diffusion of the Si self-interstitial along the Σ3 (112)[1-10] symmetric tilt grain boundary in fluorite CoSi2 | DFT (r2SCAN) (remark: not checked against measurements; the defect's lowest form includes an antisite, and might come apart) | migration barrier in the easiest direction minus the bulk's, plus the segregation energy: -2.25 eV
hexagonal La2O3 (space group P-3m1), lanthanum-site silicon complexed with lanthanum-site silicon, charge 0, C1 but nearly Cs symmetry, atom: the defect's Si with the longer distance to its nearest O, with 3 O and 1 La as neighbours | DFT (r2SCAN) | single-atom (Einstein) wavenumber (stiffest axis, with all other atoms held): 490 cm-1 | single-atom (Einstein) wavenumber (middle axis, with all other atoms held): 471 cm-1 | single-atom (Einstein) wavenumber (softest axis, with all other atoms held): 355 cm-1
a-GaZnO (Ga:Zn = 1:2), Zn atom (bonded to 5 O; 3.58 Å from the defect) at interstitial H (charge -1; as H on metal; nearest metals Zn at 1.6 Å, Zn at 1.6 Å, Ga at 3.0 Å, Zn at 3.5 Å and Zn at 3.6 Å) | DFT (r2SCAN) (remark: such values missed their lab check; a learned potential made the glass; usually not the lowest form at this charge; includes a lasting rearrangement of the glass) | quadrupole coupling C_Q of ⁶⁷Zn: -14.3 MHz | field-gradient asymmetry η: 0.53
SiO2 (amorphous, F coverage 4.1 nm⁻²), etch step (*O)2SiF2 + CHF3(g) → (*O)SiF3 + *OCHF2 (CHF3 breaking the Si-O back bond; once the site has reacted with 1 HF), at the Si that starts bonded to F at 1.56, F at 1.57, O at 1.60 and O at 1.60 Å, whose 1.60 Å bond breaks, 1.45 nm² cell | rev-vdW-DF2//r²SCAN+rVV10 (remark: r2SCAN+rVV10 missed its lab check on barriers; one patch of a glass that a learned potential made; one site of one small amorphous model; the surface is metastable, as it has a lower form) | activation barrier (from the adsorbed state): 2.42 eV | transition-state energy (relative to the separated reactants): 2.12 eV | reverse barrier: 2.45 eV | overall barrier (largest rise from any state to a later one): 2.42 eV
transition state of the gas-phase ligand exchange Rh(acac)(cod) + SiH2I2 → Rh(cod)I + SiH2IOC(CH3)(CHC(CH3)(O)), singlet path; acac: acetylacetonate, cod: 1,5-cyclooctadiene | ωB97X-D3(BJ) | Si-O distance (forming bond): 1.85 Å | Si-O Mayer bond order (forming bond): 0.60
prereaction complex for gas-phase formation of Al(C2H5)Cl2 and C2H6 from Al(C2H5)2Cl and HCl by protonolysis, singlet | PW6B95-D3(BJ)//ωB97X-D3(BJ) (remark: not checked against measurements) | enthalpy at 298 K relative to the separated reactants: -30.5 kJ/mol
1L-WS2, one impact of a neutral 25 eV Ar atom, incident along the normal, on a line that passes 1.08 Å from S at the top and 1.12 Å from W 1.6 Å below the top, slab at 0 K, at the moment of the greatest force on the projectile | r²SCAN molecular dynamics (remark: one trajectory, not a mean) | force on the projectile: 19.9 eV/Å | distance from the projectile to the nearest S atom: 1.76 Å | depth of the projectile (below the host's highest atom, negative above it): -1.00 Å | kinetic energy of the projectile: 11.52 eV
a-InZnO (In:Zn = 1:5), In atom (bonded to 5 O at 2.10 to 2.21 Å), defect-free, quenched sample 4 | DFT (r2SCAN) (remark: such values missed their lab check, which had only other elements; a learned potential made the glass) | quadrupole coupling C_Q of ¹¹⁵In: 263 MHz | field-gradient asymmetry η: 0.39